AlSb (Cmc21), neutral Sb-on-Al antisite, under +1.2% of biaxial strain in the (11-20) plane, 32-atom cell, Al-rich by GGA-PBE -> energy of formation 1.74 eV